DFT results

With HSE06, we obtain for a gold substitutional next to a lithium interstitial in Si-I (charge +1, spin 3/2, about C3v symmetry, nucleus: Si with 4 Si at 2.34 to 2.40 Å and 1 Li at 2.45 Å, 4.02 Å from the atom with the most spin, mean of 3 alike) (remark: the ground state is unsure; the isotropic part lacks core polarization) a ²⁹Si isotropic hyperfine coupling constant of -1.53 MHz and an axial component b of the ²⁹Si hyperfine tensor (A∥ = a + 2b) of -1.76 MHz.